Calculations on fcc Cu Σ5(210)[001] STGB (Ge on a host site at the boundary) (one Ge atom per 0.14 nm² of boundary, pulled along its normal at 0 K with the lateral lattice held, 30-site bicrystal 3.6 Å across at its narrowest with boundaries 12 Å apart, strain counted from the clean bicrystal's length, tension positive) with RPBE yield a normal stress at 0% strain of -2.8 GPa, a normal stress at 3% strain of 2.0 GPa, a normal stress at 6% strain of 5.9 GPa, a normal stress at 9% strain of 8.9 GPa, a normal stress at 12% strain of 10.6 GPa and a normal stress at 12.75% strain of 10.8 GPa.
Calculations on the Σ9 (114)[1-10] symmetric tilt grain boundary in bcc Mo (pulled along its normal at 0 K with the lateral lattice held, 36-site bicrystal 4.5 Å across at its narrowest with boundaries 14 Å apart, 450 eV cutoff, strain counted from the clean bicrystal's length, tension positive) with RPBE yield a normal stress at 0% strain of -0.3 GPa, a normal stress at 3% strain of 8.6 GPa, a normal stress at 6% strain of 16.0 GPa, a normal stress at 9% strain of 21.6 GPa, a normal stress at 12% strain of 24.8 GPa and a normal stress at 12.75% strain of 24.6 GPa.
Calculations on C at an interstitial site in the Σ3(111)[1-10] symmetric tilt grain boundary of bcc W (one C atom per 0.17 nm² of boundary, pulled along its normal at 0 K with the lateral lattice held, 30-site bicrystal 4.5 Å across at its narrowest with boundaries 14 Å apart, strain counted from the clean bicrystal's length, tension positive) with RPBE (remark: a rearranged structure's, as it has already given way in part) yield a normal stress at 15% strain of 33.0 GPa, a normal stress at 18% strain of 36.7 GPa, a normal stress at 21% strain of 39.8 GPa, a normal stress at 24% strain of 42.2 GPa, a normal stress at 25.5% strain of 43.1 GPa and a normal stress at 26.25% strain of 43.4 GPa.